crystal & space group & functional & result \\
\hline
elpasolite F6K2LiSc & Fm-3m, No. 225 & the Bethe-Salpeter equation (on r²SCAN's bands) & lowest singlet exciton binding energy from the Bethe–Salpeter equation 3.369 eV; splitting between the lowest singlet and the lowest bright exciton 342 meV; total oscillator strength per unit volume of the lowest-energy bright exciton 0.97 per nm³; polarization-maximized oscillator strength of the lowest bright excitonic transition 1.0 per nm³; exciton singlet–triplet splitting 219.6 meV \\
monoclinic B3FO4 & P2_1, No. 4 & the Bethe-Salpeter equation (on r²SCAN's bands) & lowest singlet exciton binding energy from the Bethe–Salpeter equation 1.369 eV; splitting between the lowest singlet and the lowest bright exciton 264 meV; energy of the first non-dark singlet exciton relative to the lowest singlet 179 meV; total oscillator strength per unit volume of the lowest-energy bright exciton 4.13 per nm³; polarization-maximized oscillator strength of the lowest bright excitonic transition 12.4 per nm³; exciton singlet–triplet splitting 191.0 meV \\
monoclinic F4MoO6V2 & P2_1, No. 4 & the Bethe-Salpeter equation (on r²SCAN's bands) & lowest singlet exciton binding energy from the Bethe–Salpeter equation 1.578 eV; exciton singlet–triplet splitting 132.9 meV \\
rhombohedral AuC4Rb3 & R-3m, No. 166 & the Bethe-Salpeter equation (on r²SCAN's bands) & lowest singlet exciton binding energy from the Bethe–Salpeter equation 1.587 eV; splitting between the lowest singlet and the lowest bright exciton 515 meV; total oscillator strength per unit volume of the lowest-energy bright exciton 3.29 per nm³; polarization-maximized oscillator strength of the lowest bright excitonic transition 9.9 per nm³; exciton singlet–triplet splitting 405.5 meV \\